Within transition-state theory on RPBE//r2SCAN+rVV10, the etch step CF3I(g) → CF3 (on 1 O) + I (on 2 Zn) (CF3I breaking its C-I bond) on bare amorphous InGaZnO4 (1.16 nm² cell) (remark: not checked against measurements; one patch of a glass that a learned potential made) is found to have a log10 reaction rate (s⁻¹ per free site, from gas, 1 Torr, 250 °C) of -11.9, a log10 reaction rate (s⁻¹ per free site, from gas, 1 Torr, 600 °C) of -6.4, a log10 of the elementary-step rate constant in s⁻¹ from the adsorbed state at T = 25 °C of -12.9 and a log10 of the elementary-step rate constant in s⁻¹ from the adsorbed state at T = 250 °C of -1.9.
atomic S adsorbed on hydroxylated monoclinic HfO2(-111), with 2.3 terminal OH and 2.3 bridging OH per nm² (coverage 0.76 per nm²) was studied in r2SCAN+rVV10 (remark: a bond of the surface opens), where its shortest bond from adsorbate S to surface Hf equals 2.59 angstrom and its shortest bond from adsorbate S to surface O equals 1.73 angstrom.
Within r2SCAN-D4//ωB97X-D3(BJ), the gas-phase dissociative electron attachment e⁻ + SnH2Cl → SnHCl⁻ + H (remark: not checked against measurements) is found to have a thermochemical onset at 0 K of 0.16 eV.
Within transition-state theory on rev-vdW-DF2//r2SCAN+rVV10, the reaction [C6H5O3P]H* + MoCl5 → [C6H5O3P]MoCl4* + HCl at a full inhibitor layer of phenylphosphonic acid (bound by PhPO3H2 + OH* → PC6H6O3* + H2O; 3.4 per nm²), less one molecule per cell, on amorphous SiO2 with 4.1 OH per nm² (1.45 nm² cell, gas at 10 Pa) (remark: not checked against measurements; a chelated product may be lower; from a constrained structure, not a true saddle; one patch of a glass that a learned potential made; the products lie above the transition state; the slab has a lower form; with estimated vibrations) is found to have a base-10 logarithm of the per-site net rate in s⁻¹ at 250 °C, assuming no competing reactions of -3.3, a base-10 logarithm of the per-site net rate in s⁻¹ at 400 °C, assuming no competing reactions of -0.9 and a base-10 logarithm of the per-site net rate in s⁻¹ at 550 °C, assuming no competing reactions of -0.3.